First-principles data

The (001) face of Sc$_{2}$CaO$_{4}$ in Pnma, orthorhombic was studied in r2SCAN (remark: on (001), O next to Sc, H to O and Sc), where its barrier to splitting adsorbed H2O in the try's functional equals 0.28 eV and its transition-state energy for splitting H2O in the try's functional equals -0.51 eV.